formula, space group, theory, result
CoMnSe4, P2/m, r2SCAN+rVV10, plasma frequency ω_p 3.18 eV; rms Fermi velocity ⟨v_F²⟩^(1/2) 4.21 ×10⁵ m/s; interconnect figure of merit ρλ 22.1 ×10⁻¹⁶ Ω m²; minimum plasma frequency 2.54 eV; maximum plasma frequency 3.51 eV; product of bulk resistivity and mean free path (ρ_0λ) along the optimal axis 18.0 ×10⁻¹⁶ Ω m²
SrCuZn2Al, "Imm2, #44", r2SCAN, plasma frequency ω_p 5.74 eV; rms Fermi velocity ⟨v_F²⟩^(1/2) 7.01 ×10⁵ m/s; interconnect figure of merit ρλ 11.3 ×10⁻¹⁶ Ω m²; minimum plasma frequency 4.98 eV; maximum plasma frequency 6.14 eV; product of bulk resistivity and mean free path (ρ_0λ) along the optimal axis 9.70 ×10⁻¹⁶ Ω m²
Na4ZnCr3O8, "R-3m, #166", r2SCAN+U, plasma frequency ω_p 0.94 eV; rms Fermi velocity ⟨v_F²⟩^(1/2) 1.01 ×10⁵ m/s; interconnect figure of merit ρλ 59.7 ×10⁻¹⁶ Ω m²; minimum plasma frequency 0.58 eV; maximum plasma frequency 1.08 eV; product of bulk resistivity and mean free path (ρ_0λ) along the optimal axis 48.0 ×10⁻¹⁶ Ω m²
Ti4GeN2S, P-6m2, r2SCAN, plasma frequency ω_p 4.50 eV; rms Fermi velocity ⟨v_F²⟩^(1/2) 4.10 ×10⁵ m/s; interconnect figure of merit ρλ 11.3 ×10⁻¹⁶ Ω m²; minimum plasma frequency 2.82 eV; maximum plasma frequency 5.13 eV; product of bulk resistivity and mean free path (ρ_0λ) along the optimal axis 8.84 ×10⁻¹⁶ Ω m²
Rb4KCd3F12, "Im-3m, #229", r2SCAN, plasma frequency ω_p 0.76 eV; rms Fermi velocity ⟨v_F²⟩^(1/2) 1.16 ×10⁵ m/s; interconnect figure of merit ρλ 110 ×10⁻¹⁶ Ω m²; spin polarization of the current -100 %
Y2Bi, "Pnma, #62", r2SCAN+rVV10, plasma frequency ω_p 1.41 eV; rms Fermi velocity ⟨v_F²⟩^(1/2) 2.15 ×10⁵ m/s; interconnect figure of merit ρλ 60.0 ×10⁻¹⁶ Ω m²; minimum plasma frequency 1.24 eV; maximum plasma frequency 1.55 eV; product of bulk resistivity and mean free path (ρ_0λ) along the optimal axis 49.6 ×10⁻¹⁶ Ω m²
Y6AsS5, C2/m, r2SCAN, plasma frequency ω_p 5.45 eV; rms Fermi velocity ⟨v_F²⟩^(1/2) 7.63 ×10⁵ m/s; interconnect figure of merit ρλ 13.4 ×10⁻¹⁶ Ω m²; minimum plasma frequency 5.34 eV; maximum plasma frequency 5.61 eV; product of bulk resistivity and mean free path (ρ_0λ) along the optimal axis 12.9 ×10⁻¹⁶ Ω m²
MgMn2B6, "Immm, #71", r2SCAN, plasma frequency ω_p 2.72 eV; rms Fermi velocity ⟨v_F²⟩^(1/2) 2.90 ×10⁵ m/s; interconnect figure of merit ρλ 21.3 ×10⁻¹⁶ Ω m²; minimum plasma frequency 2.49 eV; maximum plasma frequency 3.02 eV; product of bulk resistivity and mean free path (ρ_0λ) along the optimal axis 16.6 ×10⁻¹⁶ Ω m²